DFT results

* Cs2Rh2NiS4 (space group Fmmm): r²SCAN (remark: doubtful; without LO-TO splitting) top optical phonon 384 cm-1
* RbCuF3 (space group I4/mcm): SevenNet-l3i5 (machine-learned potential) (remark: without LO-TO splitting) top optical phonon 474 cm-1
* RaSr2F6 (space group I4/mmm): PET-MAD-S 1.6+D3(BJ) (machine-learned potential) (remark: without LO-TO splitting) top optical phonon 338 cm-1
* Mg4NiAu2 (space group R-3m): PET-OMat-S (machine-learned potential) (remark: without LO-TO splitting) top optical phonon 274 cm-1
* Hf3TaNi2 (space group Fmm2): GGA-PBEsol (remark: without LO-TO splitting) top optical phonon 263 cm-1
* AuCu3In (space group Imma): PET-MAD-S 1.6 (machine-learned potential) (remark: without LO-TO splitting) top optical phonon 226 cm-1
* Hf6CuAs2 (space group P-62m): PET-OMat-S (machine-learned potential) (remark: without LO-TO splitting) top optical phonon 236 cm-1
* PtNi2Cu3 (space group P3m1): GGA-PBEsol (remark: without LO-TO splitting) top optical phonon 285 cm-1
* PdGaO2 (space group R-3m): GGA-PBEsol (remark: without LO-TO splitting) top optical phonon 708 cm-1
* TaNb2VN4 (space group P3m1): MACE-MPA-0 (machine-learned potential) (remark: without LO-TO splitting) top optical phonon 561 cm-1
* CuAl2Se3I (space group Cm): PET-OMat-S+D3(BJ) (machine-learned potential) (remark: without LO-TO splitting) top optical phonon 387 cm-1
* Ti5Nb2 (space group C2/c): MACE-MPA-0 (machine-learned potential) (remark: without LO-TO splitting) top optical phonon 205 cm-1
* MgCu5 (space group C2/m): GGA-PBEsol (remark: without LO-TO splitting) top optical phonon 327 cm-1
* Sr5AgZn4 (space group P4/mmm): PET-OMAD-S (machine-learned potential) (remark: without LO-TO splitting) top optical phonon 123 cm-1
* Rh2ZnSn4 (space group R-3m): GGA-PBEsol (remark: without LO-TO splitting) top optical phonon 227 cm-1
* Zr2TiNbN4 (space group P4mm): GGA-PBEsol (remark: without LO-TO splitting) top optical phonon 631 cm-1
* ZrPtZn2 (space group F-43m): GGA-PBEsol (remark: without LO-TO splitting) top optical phonon 210 cm-1
* Cs2In2As2O (space group C2/m): GGA-PBEsol (remark: without LO-TO splitting) top optical phonon 560 cm-1
* La2AsTe (space group P4/mmm): MACE-MPA-0 (machine-learned potential) (remark: without LO-TO splitting) top optical phonon 157 cm-1
* Lu2S2Te (space group Immm): rev-vdW-DF2 (remark: without LO-TO splitting) top optical phonon 320 cm-1
* Ta6WMo5 (space group Immm): GGA-PBEsol (remark: without LO-TO splitting) top optical phonon 239 cm-1
* HfPt2S2Se4 (space group C2/m): rVV10 (remark: without LO-TO splitting) top optical phonon 304 cm-1
* Cs2CaCl2I2 (space group I4/mmm): PET-OMat-S (machine-learned potential) (remark: without LO-TO splitting) top optical phonon 211 cm-1
* CoPd3Ni3 (space group Imm2): GGA-PBEsol (remark: without LO-TO splitting) top optical phonon 259 cm-1